Computed values

The reaction O-H* + Ti(OEt)4 → O-Ti(OEt)3* + EtOH (first ligand exchange) on hydroxylated α-Al2O3(0001), with 15.3 bridging OH per nm² (1.37 nm² cell) was studied in r2SCAN+rVV10 (remark: charges from the smooth valence density), where its transition-state Bader charge of the reacting titanium atom equals 2.27 e.